MgCd5Te6 (P-4m2), Se substituting for Te (site 1 of 3), 1 in 12
functional: PBEsol
substitutional energy: -0.30 eV